Calculations on a surface Zr atom (bonded to 6 O, and to Cl of the adsorbate; 1.4 Å below the adsorbate-free surface's top heavy atom) beside intact adsorbed SiH2Cl2 on bare monoclinic ZrO2(-111) (coverage 0.75 per nm²) with HSE06 ΔSCF on r2SCAN+rVV10 geometries (remark: its lab check passed, but had no case like this; its calibration, in a metal, may not carry over; at best metastable, as a reacted form is lower; less sure for a transition metal in a compound) yield a binding energy E_b of the zirconium 3d5/2 level with respect to the vacuum level of the surface without adsorbates (calibrated to one measured line) of 186.88 eV. With HSE, we obtain for an O vacancy near the interface of SiO2 on 4H-SiC(1-100) (0.4 Å into the amorphous SiO2 from interface 1, at a site bonded to 2 Si) (remark: one site in one model; this method missed its lab check) an isotropic 29Si hyperfine splitting constant of the atom bearing the most spin density, in the +1 charge state of -124.3 MHz. Calculations on a freestanding (001)-oriented monoclinic Hf0.5Zr0.5O2 (P21/c) thin film with a thickness of 2 cation layers (2 H2O adsorbed on each side of the slab per 27 Å² cell, alternating Hf and Zr cation planes) with r2SCAN+rVV10 (remark: not checked against measurements; sensitive to the arrangement of H) yield a cation layer 1–2 spacing change vs. bulk (layer 1 on the higher-E_vac side) of 1.9 %. With rev-vdW-DF2, we obtain for a parallel-oriented BN bilayer during a lateral shift of its top layer from Ab Bc to Ab Ca stacking (biaxially strained by +1%, stacking written from the bottom layer up, anion sites capitalized) (remark: not checked against measurements; this method probably binds layers somewhat too strongly) an interlayer binding energy of 19.84 meV Å⁻², an interlayer sliding barrier of 4.36 meV per unit cell and a barrier height per unit area along the sliding path of 0.785 meV Å⁻².